Compound  Space group  Method  Result
Br<sub>4</sub>CsKRb<sub>2</sub>  #10  r2SCAN + SOC  valence-band spin splitting Δ<sub>v</sub> 0.00 meV; linear-in-k valence-band spin-splitting parameter 0.00 eV Å; magnitude of the conduction-band spin splitting 0.00 meV; SOC-induced spin-splitting parameter α (conduction band) 0.00 eV Å
Ca<sub>2</sub>N<sub>3</sub>Ta  #64  r2SCAN + SOC  valence-band spin splitting Δ<sub>v</sub> 0.00 meV; linear-in-k valence-band spin-splitting parameter 0.00 eV Å; magnitude of the conduction-band spin splitting 0.00 meV; SOC-induced spin-splitting parameter α (conduction band) 0.00 eV Å
C<sub>7</sub>H<sub>5</sub>BrO<sub>3</sub>  #2  r2SCAN + SOC  valence-band spin splitting Δ<sub>v</sub> 0.00 meV; linear-in-k valence-band spin-splitting parameter 0.00 eV Å; magnitude of the conduction-band spin splitting 0.00 meV; SOC-induced spin-splitting parameter α (conduction band) 0.00 eV Å
AgBr<sub>4</sub>CdRb  #11  r2SCAN + SOC  valence-band spin splitting Δ<sub>v</sub> 0.00 meV; linear-in-k valence-band spin-splitting parameter 0.00 eV Å; magnitude of the conduction-band spin splitting 0.00 meV; SOC-induced spin-splitting parameter α (conduction band) 0.00 eV Å
C13H9ClO4  P21  r2SCAN + SOC  valence-band spin splitting Δ<sub>v</sub> 0.00 meV; magnitude of the conduction-band spin splitting 0.00 meV
Br<sub>6</sub>KMgY  #163  r2SCAN + SOC  valence-band spin splitting Δ<sub>v</sub> 0.00 meV; linear-in-k valence-band spin-splitting parameter 0.00 eV Å; magnitude of the conduction-band spin splitting 0.00 meV; SOC-induced spin-splitting parameter α (conduction band) 0.00 eV Å
C<sub>15</sub>H<sub>14</sub>N<sub>4</sub>O<sub>5</sub>  #2  r2SCAN + SOC  valence-band spin splitting Δ<sub>v</sub> 0.00 meV; linear-in-k valence-band spin-splitting parameter 0.00 eV Å; magnitude of the conduction-band spin splitting 0.00 meV; SOC-induced spin-splitting parameter α (conduction band) 0.00 eV Å
C<sub>34</sub>H<sub>22</sub>N<sub>6</sub>O<sub>14</sub>Zn<sub>4</sub>  #2  r2SCAN + SOC  valence-band spin splitting Δ<sub>v</sub> 0.00 meV; linear-in-k valence-band spin-splitting parameter 0.00 eV Å; magnitude of the conduction-band spin splitting 0.00 meV; SOC-induced spin-splitting parameter α (conduction band) 0.00 eV Å
Al<sub>2</sub>Cl<sub>8</sub>InLi  #164  r2SCAN + SOC  valence-band spin splitting Δ<sub>v</sub> 0.00 meV; linear-in-k valence-band spin-splitting parameter 0.00 eV Å; magnitude of the conduction-band spin splitting 0.00 meV; SOC-induced spin-splitting parameter α (conduction band) 0.00 eV Å
Pb<sub>3</sub>STe<sub>2</sub>  #71  r2SCAN + SOC  valence-band spin splitting Δ<sub>v</sub> 0.00 meV; linear-in-k valence-band spin-splitting parameter 0.00 eV Å; magnitude of the conduction-band spin splitting 0.00 meV; SOC-induced spin-splitting parameter α (conduction band) 0.00 eV Å
NaHgAuS2  Pccm  r2SCAN + SOC  valence-band spin splitting Δ<sub>v</sub> 0.00 meV; linear-in-k valence-band spin-splitting parameter 0.00 eV Å; magnitude of the conduction-band spin splitting 0.00 meV; SOC-induced spin-splitting parameter α (conduction band) 0.00 eV Å
Na2MgSiO4  Pc  r2SCAN + SOC  valence-band spin splitting Δ<sub>v</sub> 0.00 meV; magnitude of the conduction-band spin splitting 0.00 meV